When ordered Sn0.5Si0.5Pb4 (Cm) is calculated with PBEsol+D3(BJ), the heat of formation is 0.43 eV/atom.
When ordered PbS0.375Se0.625 (Pmmm) is calculated with LDA (remark: doubtful: it includes the strain energy of another functional's geometry), the heat of formation is -0.52 eV/atom.
When Ga1 Ge2 In1 Te5 (P3m1) is calculated with LDA, the heat of formation is -0.14 eV/atom.
We ran MS2 on Co6 Ta1 V1 (P-6m2) (remark: doubtful: it includes the strain energy of another functional's geometry) and found that its heat of formation is -0.20 eV/atom.
We ran MACE-MPA-0 (machine-learned potential) on In1 Sn1 (Imma) and found that its heat of formation is 0.02 eV/atom.
When Ca2TiNbO6 (P4/mmm) is calculated with SevenNet-l3i5 (machine-learned potential), the heat of formation is -2.87 eV/atom.
When Al1 As5 B4 (Fmm2) is calculated with LDA (remark: doubtful: it includes the strain energy of another functional's geometry), the heat of formation is 0.55 eV/atom.
We ran PBEsol on Ca1 O6 Pb1 Zr2 (P4/mmm) and found that its heat of formation is -2.88 eV/atom.
When Bi1 K4 O5 P1 (Amm2) is calculated with MACE-MPA-0 (machine-learned potential), the heat of formation is -1.62 eV/atom.
We ran LDA on Fe3 Mn1 (P-6m2) and found that its heat of formation is -0.17 eV/atom.
We ran PBE on Ca1 O6 Sr1 Ti2 (Amm2) and found that its heat of formation is -3.15 eV/atom.
We ran optB86b-vdW on B5 P6 Sb1 (Amm2) (remark: doubtful: it includes the strain energy of another functional's geometry) and found that its heat of formation is 0.42 eV/atom.